Calculated properties

Q: What does r2SCAN+rVV10 give for a C atom (in C10H24N3W; bonded to 3 H and C; one of 6 alike) of the adsorbed product of the step O-H* + W(NtBu)2(NMe2)2 → O-W(NtBu)2(NMe2)* + HNMe2 on α-cristobalite SiO2(101) slab with single (Q3) silanols at a coverage of 4.9 nm⁻² (coverage 0.61 per nm²) (remark: the product may have lower forms)?
A: The interatomic distance between bonded C and H atoms is 1.09 angstrom, the d_C-C is 1.53 angstrom and the height h above the top non-H atom of the adsorbate-free slab is 1.9 angstrom.

Q: What does r2SCAN+rVV10 give for a C atom (in C2H6In; bonded to 3 H and In) of the adsorbed product of the step InMe3 → InMe2* + Me* on uncovered (110) face of molybdenum (coverage 0.89 per nm²) (remark: the product may have lower forms)?
A: The interatomic distance between bonded C and H atoms is 1.09 angstrom, the interatomic distance between bonded C and In atoms is 2.16 angstrom and the height h above the top non-H atom of the adsorbate-free slab is 4.4 angstrom.

Task: estimate the r2SCAN+rVV10 result for a C atom (in C2H5O2; bonded to H, 2 O and C) of reacted acetic acid (turned into C2H5O2 (with H from the slab, on Si)) on (2×1)-reconstructed Si0.5Ge0.5(100) with each dimer atom capped by a single H (coverage 0.82 per nm²) (remark: one random arrangement of the alloy; other products may be lower).
Answer: interatomic distance between bonded C and H atoms 1.10 angstrom, C-O bond length (min) 1.41 angstrom, largest bond length d(C–O) 1.42 angstrom, d_C-C 1.51 angstrom and height h above the top non-H atom of the adsorbate-free slab 1.8 angstrom

Task: estimate the r2SCAN+rVV10 result for a C atom (in C6H5S; bonded to H and 2 C, and to 2 W of the surface) of reacted PhSH (split into C6H5S (on W) and H (on W)) on uncovered (110) face of tungsten (coverage 0.88 per nm²) (remark: other products may be lower).
Answer: interatomic distance between bonded C and H atoms 1.11 angstrom, d_C-C 1.47 angstrom, minimum adsorbate–substrate bond length d(C–W) 2.48 angstrom, longest C–W bond length to the surface 2.58 angstrom and height h above the top non-H atom of the adsorbate-free slab 2.0 angstrom

Task: estimate the r2SCAN+rVV10 result for a C atom (in C12H30HfN3; bonded to 2 H, N and C; one of 5 alike) of the adsorbed product of the step O-H* + Hf(NEt2)4 → O-Hf(NEt2)3* + HNEt2 on hydroxylated monoclinic HfO2(-111) surface (2.3 terminal OH/nm², 2.3 bridging OH/nm²) (coverage 0.76 per nm²) (remark: the product may have lower forms).
Answer: interatomic distance between bonded C and H atoms 1.10 angstrom, interatomic distance between bonded C and N atoms 1.47 angstrom, d_C-C 1.53 angstrom and height h above the top non-H atom of the adsorbate-free slab 2.9 angstrom

Task: estimate the r2SCAN+rVV10 result for a C atom (in C2H6Ga; bonded to 3 H and Ga; one of 2 alike) of reacted GaMe3 (split into C2H6Ga (on Si) and CH3 (on Si)) on bare Si(100), with buckled dimers (p(2×2)) (coverage 0.85 per nm²) (remark: other products may be lower).
Answer: interatomic distance between bonded C and H atoms 1.09 angstrom, interatomic distance between bonded C and Ga atoms 1.96 angstrom and height h above the top non-H atom of the adsorbate-free slab 3.0 angstrom

Task: estimate the r2SCAN+rVV10 result for a C atom (bonded to 3 H and C) of intact adsorbed butanal on amorphous Al2O3 with a surface OH density of 7.2 nm⁻² (coverage 0.90 per nm²) (remark: one small patch, and a learned potential made the glass; the surface is metastable, as it has a lower form).
Answer: interatomic distance between bonded C and H atoms 1.09 angstrom, d_C-C 1.53 angstrom and height h above the top non-H atom of the adsorbate-free slab 1.1 angstrom

Q: What does r2SCAN+rVV10 give for a C atom (in C10H14IrO4; bonded to 3 H and C; one of 4 alike) of the adsorbed product of the step N-H* + Ir(acac)3 → N-Ir(acac)2* + Hacac on β-Si3N4(0001) with 6.0 NH2 and 6.0 NH per nm² (coverage 0.67 per nm²) (remark: the product may have lower forms)?
A: The interatomic distance between bonded C and H atoms is 1.09 angstrom, the d_C-C is 1.50 angstrom and the height h above the top non-H atom of the adsorbate-free slab is 4.9 angstrom.

Q: What does r2SCAN+rVV10 give for a C atom (bonded to 3 H and Al; one of 3 alike) of intact adsorbed AlMe3 on O-terminated TiN(111) (1 ML of O on the sites of the next N layer, with H on one third of the O atoms) (coverage 1.08 per nm²) (remark: an idealized termination)?
A: The interatomic distance between bonded C and H atoms is 1.10 angstrom, the interatomic distance between bonded C and Al atoms is 1.99 angstrom and the height h above the top non-H atom of the adsorbate-free slab is 2.6 angstrom.

Task: estimate the r2SCAN+rVV10 result for a C atom (bonded to H, 2 C and Os; one of 10 alike) of gaseous bis(cyclopentadienyl)osmium (OsCp2) (isolated molecule).
Answer: interatomic distance between bonded C and H atoms 1.08 angstrom, d_C-C 1.43 angstrom and interatomic distance between bonded C and Os atoms 2.18 angstrom

Task: estimate the r2SCAN+rVV10 result for a C atom (in C5H5; bonded to H and 2 C, and to Ru of the surface; one of 5 alike) of reacted MgCp2 (split into C5H5Mg (on Al and Ru) and C5H5 (on Ru)) on bare RuAl(110) (coverage 1.00 per nm²) (remark: other products may be lower).
Answer: interatomic distance between bonded C and H atoms 1.08 angstrom, min. C-C bond distance 1.43 angstrom, longest C-C bond distance 1.44 angstrom, r(C_ads–Ru_surf) 2.12 angstrom and height h above the top non-H atom of the adsorbate-free slab 2.3 angstrom

Task: estimate the r2SCAN+rVV10 result for a C atom (in C2H6GaO; bonded to 3 H and C) of the adsorbed product of the step O-GaEt2* + H2O → O-GaEt(OH)* + C2H6 (earlier: GaEt3 binds at O-H and loses Et as C2H6) on (0001) face of wurtzite-structure ZnO after hydroxylation, carrying 5.6 OH bridges per nm² (coverage 0.92 per nm²) (remark: the slab has an unscreened polarization field; the product may have lower forms).
Answer: interatomic distance between bonded C and H atoms 1.09 angstrom, d_C-C 1.53 angstrom and height h above the top non-H atom of the adsorbate-free slab 3.8 angstrom

Task: estimate the r2SCAN+rVV10 result for a C atom (bonded to H and 2 C; one of 5 alike) of intact adsorbed PhSH on (2×2)-O_hcp/Ru(0001) at θ_O = 0.25 (coverage 0.99 per nm²) (remark: at best metastable, as a reacted form is lower).
Answer: interatomic distance between bonded C and H atoms 1.08 angstrom, d_C-C 1.39 angstrom and height h above the top non-H atom of the adsorbate-free slab 3.0 angstrom

Q: What does r2SCAN+rVV10 give for a C atom (bonded to H and 2 C) of gaseous trifluoroacetylacetone (enol) (Htfac) (isolated molecule)?
A: The interatomic distance between bonded C and H atoms is 1.08 angstrom, the min. C-C bond distance is 1.38 angstrom and the longest C-C bond distance is 1.41 angstrom.

Task: estimate the r2SCAN+rVV10 result for a C atom (in C2H5S; bonded to 3 H and C) of the adsorbed product of the step OH* + EtSH → SEt* + H2O on OH-terminated m-ZrO2(-111) (4.5 bridging OH nm⁻²) (coverage 0.75 per nm²) (remark: the product may have lower forms).
Answer: interatomic distance between bonded C and H atoms 1.09 angstrom, d_C-C 1.52 angstrom and height h above the top non-H atom of the adsorbate-free slab 1.7 angstrom

Task: estimate the r2SCAN+rVV10 result for a C atom (in C8H13Pt; bonded to H, 2 C and Pt; one of 4 alike) of reacted Pt(MeCp)Me3 (split into C8H13Pt (on Si) and CH3 (on Si)) on bare NiSi(010), in the setting Pnma, whose b is the shortest axis (coverage 0.89 per nm²) (remark: the thin slab distorts; the surface is metastable, as it has a lower form; other products may be lower).
Answer: interatomic distance between bonded C and H atoms 1.08 angstrom, min. C-C bond distance 1.42 angstrom, longest C-C bond distance 1.43 angstrom, interatomic distance between bonded C and Pt atoms 2.39 angstrom and height h above the top non-H atom of the adsorbate-free slab 4.8 angstrom